First-principles data

ordered Hf0.5Zr0.5O2 (I41/a) was studied in GGA-PBE, where its E − E(Pban) equals 0.060 meV/atom.